First-principles data

| Formula | System | Functional | Remark | Newly formed O-Hf bond length in the product [angstrom] |
|---|---|---|---|---|
| amorphous HfO2 with 6.7 OH per nm² | reaction C6H5S* + H2O → PhSH + OH* at a full inhibitor layer of benzenethiol (bound by PhSH + OH* → C6H5S* + H2O; 4.2 per nm²), 1.19 nm² cell | r2SCAN+rVV10 | one patch of a glass that a learned potential made | 2.20 |